fcc Cu Σ5(210)[001] STGB (Mo on a host site at the boundary), 30-site bicrystal, 3.6 Å wide at its narrowest, GBs every 12 Å, one Mo atom per 0.14 nm² of GB, strained along the GB normal at 0 K with lateral lattice constants fixed, ε = 0 at the pristine bicrystal length, positive = tensile | r2SCAN meta-GGA | tensile stress at 0% strain: -4.4 GPa | tensile stress at 3% strain: 2.3 GPa | tensile stress at 6% strain: 7.8 GPa | tensile stress at 9% strain: 12.2 GPa | tensile stress at 12% strain: 15.3 GPa | tensile stress at 15% strain: 17.4 GPa